AgCoF6K2 (space group Fm-3m, cubic) by PBE (remark: doubtful: it includes the strain energy of another functional's geometry) → formation energy per atom -2.07 eV per atom
YSc4N5 (space group I4/m), +2% biaxial strain in the (110) plane, other dimensions held by HSE06 → calculated Eg 0.95 eV
GaMgO4Sc (space group R3m, rhombohedral) by SevenNet-0 (machine-learned potential) → volume 11.6 Å³/atom
rutile TiO2 (space group P42/mnm) by LDA (remark: without LO-TO splitting) → highest Γ-point phonon frequency 816 cm^-1; vs experiment: highest zone-centre phonon = 826 cm⁻¹ (rutile, B2g, highest Raman-active mode)
Co3Mn3S8 (space group R-3m, rhombohedral), +2.4% biaxial strain in the (0001) plane by PBE → density of states N(E) averaged over approximately EF ± 0.4 eV 0.582 states/eV per atom, near-EF spin polarization 24.91 %, maximum site-projected spin moment 3.042 μ_B, elastic strain energy 7.143 meV/atom, half-trace of the in-plane stress tensor (compression negative) 3.111 GPa
AgOSeY (space group I41md, tetragonal) by PBEsol → volume 18.6 Å³/atom
Cu4OS (space group P-43m, cubic), +2% uniaxial strain along [111] by r2SCAN+rVV10 → elastic strain energy -0.073 meV/atom, stress along the uniaxial loading direction (positive for tension) -0.137 GPa
AuInLi6S4 (space group R-3, rhombohedral) by PET-OMAD-S (machine-learned potential) → elastic tensor component C44 3.70 GPa, ν_VRH 0.407, vL (polycrystal) 3.102 km s⁻¹, polycrystalline shear wave velocity 1.227 km s⁻¹, ΘD (elastic) 158.1 K